{"formula": "(010)-oriented Ca2O2Cl3 surface", "sg": "No. 12", "case": "10.0 Å film", "xc": "hybrid DFT (HSE06)", "density of states within about 0.2 eV of the Fermi level [states/eV per atom]": 0.402}
{"formula": "CuGa2Te4", "case": "film with its surfaces parallel to the (101) planes, about 10 Å thick (on the ordered crystal's own axes)", "xc": "DFT (PBEsol)", "density of states within about 0.2 eV of the Fermi level [states/eV per atom]": 0.552}